DFT results

rev-vdW-DF2 gives the Mo(111) slab with a single Si-for-Mo substitution at 5.2 Å depth (remark: this method missed its lab check on pure metals) a reaction energy ΔE for host + Si(s) → Si-substituted host + Mo(s) of -0.09 eV. r2SCAN+rVV10 on rescaled rev-vdW-DF2 geometries gives a single P-for-Mo substitution 0.1 Å deep in the Mo/Si-terminated (110) slab of tetragonal MoSi2 (P does not stay on-site when relaxed) (remark: the same calculation in rev-vdW-DF2 missed its lab check on pure metals; metastable, as the impurity lies lower away from the site) an energy change on replacing one molybdenum atom with phosphorus drawn from gaseous PH3 less 3/2 H2, the removed atom going to solid molybdenum of 1.14 eV and a seg. energy (ref. like site at depth 4.6 Å, negative favors this site) of -3.89 eV. r2SCAN+rVV10 on rescaled rev-vdW-DF2 geometries gives Mg in place of one Al atom in the top plane of the Al/Sc-terminated Al3Sc(111) surface (remark: the same calculation in rev-vdW-DF2 missed its lab check on pure metals) a reaction energy ΔE for host + Mg(s) → Mg-substituted host + Al(s) of 0.43 eV and a seg. energy (ref. like site at depth 4.9 Å, negative favors this site) of -0.19 eV. BEEF-vdW on rescaled rev-vdW-DF2 geometries predicts that the C_Si defect in the topmost plane of the Si-terminated (111) surface of CoSi2 (remark: the same calculation in rev-vdW-DF2 missed its lab check on pure metals; the thin clean slab is slightly more stable with its upper planes slid) has a ΔE for host + CH4(g) → host with C in place of one Si + 2 H2(g) + Si(s) of 3.64 eV. BEEF-vdW on rescaled rev-vdW-DF2 geometries predicts that the NiAl(110) slab with one P atom substituted at the Ni site 4.2 Å below its Al/Ni-terminated surface (remark: the same calculation in rev-vdW-DF2 missed its lab check on pure metals) has a formation energy of substitutional P on the Ni site relative to PH3(g) − 3/2 H2(g) and ferromagnetic Ni(s) of 2.07 eV. rev-vdW-DF2 gives the Rh(110) slab with a single I-for-Rh substitution at 5.2 Å depth (remark: this method missed its lab check on pure metals) an energy to replace one rhodium atom with iodine, referred to gaseous HI less half a molecule of H2 and to solid rhodium of 2.21 eV. rev-vdW-DF2 gives F in place of one Ti atom 4.2 Å below the Si-terminated C49-TiSi2(021) surface (axes a < c < b, F relaxes off the site) (remark: this method missed its lab check on pure metals; the real surface would probably be partly covered by its own adatoms) an energy to replace one titanium atom with fluorine, referred to gaseous HF less half a molecule of H2 and to solid titanium of 4.50 eV and a seg. energy (ref. like site at depth 4.5 Å, negative favors this site) of 0.50 eV. r2SCAN gives substitutional Ti on the W site in amorphous W4N (arithmetic mean over sites) (remark: not checked against measurements; a learned potential made the glass) a substitution energy relative to bulk Ti and bulk W of -0.95 eV. rev-vdW-DF2 predicts that the Ir(100) slab with a single Pt-for-Ir substitution at 1.8 Å depth (remark: this method missed its lab check on pure metals; the real surface reconstructs, unlike this one) has a reaction energy ΔE for host + Pt(s) → Pt-substituted host + Ir(s) of 0.34 eV and a seg. energy (ref. like site at depth 3.8 Å, negative favors this site) of 0.16 eV. BEEF-vdW on rescaled rev-vdW-DF2 geometries gives a single Ge-for-Ta substitution 1.2 Å under the terminating Si plane of TaSi2(10-12) (Ge does not stay on-site when relaxed) (remark: the same calculation in rev-vdW-DF2 missed its lab check on pure metals) a reaction energy ΔE for host + Ge(s) → Ge-substituted host + Ta(s) of 1.99 eV and a seg. energy (ref. like site at depth 4.2 Å, negative favors this site) of -2.50 eV. BEEF-vdW on rescaled rev-vdW-DF2 geometries gives a single Cu-for-Ni substitution 1.6 Å under the mixed Ni–Si termination of NiSi(010) (b < a < c setting) (remark: the same calculation in rev-vdW-DF2 missed its lab check on pure metals) a substitution energy of Cu for Ni relative to solid Cu and ferromagnetic bulk Ni of 1.21 eV and a seg. energy (ref. like site at depth 5.0 Å, negative favors this site) of -0.08 eV. r2SCAN+rVV10 on rescaled rev-vdW-DF2 geometries gives substitutional B at a lattice site 0.8 Å below the stepped Ru(10-15) surface (remark: the same calculation in rev-vdW-DF2 missed its lab check on pure metals) an energy change on replacing one ruthenium atom with boron drawn from gaseous BH3 less 3/2 H2, the removed atom going to solid ruthenium of -0.40 eV and a seg. energy (ref. like site at depth 3.9 Å, negative favors this site) of -1.41 eV. BEEF-vdW on rescaled rev-vdW-DF2 geometries gives Ga in place of one Al atom 4.3 Å below the Al/Rh-terminated RhAl(110) surface (remark: the same calculation in rev-vdW-DF2 missed its lab check on pure metals) an energy change on replacing one aluminum atom with gallium drawn from gaseous GaH3 less 3/2 H2, the removed atom going to solid aluminum of -0.51 eV. rev-vdW-DF2 gives a single O-for-Si substitution 5.0 Å under the mixed Si–Ti termination of TiSi(210) (axes b < c < a) (remark: this method missed its lab check on pure metals) an energy to replace one silicon atom with oxygen, using gaseous H2O minus H2 as the source and solid silicon as the sink of 0.42 eV. RPBE on rescaled rev-vdW-DF2 geometries gives Sb in place of one Cu atom 4.1 Å below the Cu(111) surface (remark: the same calculation in rev-vdW-DF2 missed its lab check on pure metals) an energy change on replacing one copper atom with antimony drawn from gaseous SbH3 less 3/2 H2, the removed atom going to solid copper of -0.39 eV. BEEF-vdW on rescaled rev-vdW-DF2 geometries gives C in place of one W atom 4.6 Å below the W(100) surface (C relaxes off the site) (remark: the same calculation in rev-vdW-DF2 missed its lab check on pure metals) a ΔE for host + CH4(g) → host with C in place of one W + 2 H2(g) + W(s) of 4.34 eV. rev-vdW-DF2 gives Ta in place of one Al atom in the top plane of the Al-terminated Al3Ta(110) surface (remark: this method missed its lab check on pure metals) a reaction energy ΔE for host + Ta(s) → Ta-substituted host + Al(s) of 2.18 eV and a seg. energy (ref. like site at depth 5.3 Å, negative favors this site) of 0.77 eV. r2SCAN+rVV10 on rescaled rev-vdW-DF2 geometries predicts that S substituting for one Al atom at a depth of 2.8 Å in Al-terminated RuAl(100) (remark: the same calculation in rev-vdW-DF2 missed its lab check on pure metals) has an energy to replace one aluminum atom with sulfur, using gaseous H2S minus H2 as the source and solid aluminum as the sink of 2.01 eV and a seg. energy (ref. like site at depth 5.8 Å, negative favors this site) of 0.49 eV. RPBE on rescaled rev-vdW-DF2 geometries predicts that a single Zn-for-Co substitution 0.1 Å under the mixed Co–Si termination of CoSi(100) (remark: the same calculation in rev-vdW-DF2 missed its lab check on pure metals; the clean slab may be magnetic) has a substitution energy of Zn for Co relative to solid Zn and ferromagnetic bulk Co of 0.53 eV. RPBE on rescaled rev-vdW-DF2 geometries predicts that the δ-Ni2Si(100) slab in which one Si atom 3.5 Å below the Ni-terminated surface is replaced by Ga (b < a < c setting) (remark: the same calculation in rev-vdW-DF2 missed its lab check on pure metals; the clean slab may be magnetic) has an energy change on replacing one silicon atom with gallium drawn from gaseous GaH3 less 3/2 H2, the removed atom going to solid silicon of -0.54 eV. RPBE on rescaled rev-vdW-DF2 geometries predicts that the Pd(111) slab with a single Sn-for-Pd substitution at 2.3 Å depth (remark: the same calculation in rev-vdW-DF2 missed its lab check on pure metals) has an E_f(Sn_Pd) with μ_Sn from solid α-Sn and μ_Pd from solid Pd of -2.28 eV and a seg. energy (ref. like site at depth 4.5 Å, negative favors this site) of -0.13 eV. RPBE on rescaled rev-vdW-DF2 geometries predicts that Ru/Si-terminated CsCl-type RuSi(110) with one Ru atom replaced by Ta at a depth of 2.2 Å (remark: the same calculation in rev-vdW-DF2 missed its lab check on pure metals) has a reaction energy ΔE for host + Ta(s) → Ta-substituted host + Ru(s) of 1.47 eV and a seg. energy (ref. like site at depth 4.2 Å, negative favors this site) of -0.46 eV. BEEF-vdW on rescaled rev-vdW-DF2 geometries predicts that S in place of one Al atom 5.5 Å below the Al-terminated γ-TiAl(110) surface (indices of the four-atom cell) (remark: the same calculation in rev-vdW-DF2 missed its lab check on pure metals) has an energy to replace one aluminum atom with sulfur, using gaseous H2S minus H2 as the source and solid aluminum as the sink of 0.53 eV. rev-vdW-DF2 predicts that a single Cl-for-Ir substitution 3.5 Å under the terminating Si plane of IrSi(011) (c > a > b cell setting, Cl does not stay on the site when relaxed) (remark: this method missed its lab check on pure metals; a whole plane shifted sideways, so it may depend on the slab's size) has an energy to replace one iridium atom with chlorine, referred to gaseous HCl less half a molecule of H2 and to solid iridium of 3.37 eV. RPBE on rescaled rev-vdW-DF2 geometries gives Mo substituting for one Si atom at a depth of 1.9 Å in Si-terminated NbSi2(10-12) (remark: the same calculation in rev-vdW-DF2 missed its lab check on pure metals) a reaction energy ΔE for host + Mo(s) → Mo-substituted host + Si(s) of 1.72 eV and a seg. energy (ref. like site at depth 4.1 Å, negative favors this site) of -0.43 eV. RPBE on rescaled rev-vdW-DF2 geometries gives As occupying a single Si vacancy 1.4 Å below the MnP-type RhSi(011) surface with Si termination (b < a < c setting) (remark: the same calculation in rev-vdW-DF2 missed its lab check on pure metals) an energy change on replacing one silicon atom with arsenic drawn from gaseous AsH3 less 3/2 H2, the removed atom going to solid silicon of 0.24 eV and a seg. energy (ref. like site at depth 4.2 Å, negative favors this site) of -0.16 eV. rev-vdW-DF2 gives W in place of one Sc atom 4.8 Å below the Sc-terminated ScSi(010) surface (axes c < a < b) (remark: this method missed its lab check on pure metals; run without spin, though it may be magnetic) a reaction energy ΔE for host + W(s) → W-substituted host + Sc(s) of 2.02 eV. RPBE on rescaled rev-vdW-DF2 geometries predicts that the CoAl(110) slab with one Zn atom substituted at the Co site 0.2 Å below its Al/Co-terminated surface (remark: the same calculation in rev-vdW-DF2 missed its lab check on pure metals) has a substitution energy of Zn for Co relative to solid Zn and ferromagnetic bulk Co of -0.09 eV and a seg. energy (ref. like site at depth 4.1 Å, negative favors this site) of -1.74 eV. rev-vdW-DF2 gives C substituting for one W atom at a depth of 1.2 Å in Si-terminated tetragonal WSi2(112) (C does not stay on-site when relaxed) (remark: this method missed its lab check on pure metals; a host atom moved far off its site; metastable, as a structure with a displaced host atom lies lower) a ΔE for host + CH4(g) → host with C in place of one W + 2 H2(g) + W(s) of 4.53 eV.